Simulation summary

formula	space group	system	theory	remark	electron effective mass m* [m₀]	experiment
AlAsGaSb	No. 156	-	DFT-PBE	-	0.12	-
CdO3P	No. 146	-	PBE+D3	-	1.41	-
In3AlGa2P3As3	P31m	-	DFT-r2SCAN	-	0.10	-
Hf2S6Ti	No. 12	-	DFT-PBE	doubtful	0.71	-
Al2As3Ga2Sb	No. 35	-	SCAN	-	0.08	-
hafnium trisulphide	No. 11	-	GLLB-SC	-	0.65	-
GaIn2Sb3	No. 44	-	LAK	doubtful: the gap is so narrow that the bands may be inverted	0.02	-
BiLiNbO6Sc	No. 6	-	DFT-PBEsol	doubtful	1.50	-
GaInS2	No. 160	-	r²SCAN+rVV10	-	0.18	-
MoO4W	No. 8	-	PBE+D3(BJ)	doubtful	0.65	-
I2SSb2Se	No. 26	-	DFT (LDA)	-	0.30	-
Al2GaInO6	No. 146	-	DFT-PBEsol	-	0.31	-
Ba4Cl3I5	No. 6	-	DFT-PBEsol	-	0.66	-
CdCl2	R-3m	sheet, 2 layers	vdW-DF-cx	-	0.42	-
AlAs2Ga2P	No. 156	-	PBEsol+D3	-	0.07	-
AgI2In	No. 140	-	WC	-	0.36	-
Sn2SiGeO8	Immm	-	PBEsol+D3(BJ)	-	0.23	-
CdCs2F6Hg	No. 225	-	PBE+D3	-	0.40	-
Ag6NbVO8	C2	-	PW91	-	1.39	-
rhombohedral moly disulfide	-	-	rSCAN	-	0.61	MoS2 (P63/mmc): electron mass = 0.85 m_e (approximate, electron-doped surface layer, density of order 1e13 cm-2, ARPES)
HfMg2O10Ti2Zr	No. 8	-	SCAN	doubtful	3.00	-
InGaBAl3P6	Cm	-	DFT-PBEsol	-	0.27	-
Al2AsGa4P3Sb2	No. 8	-	DFT-PBEsol	-	0.06	-
HfSiO4	Pmmm	-	DFT-PBE	-	0.48	-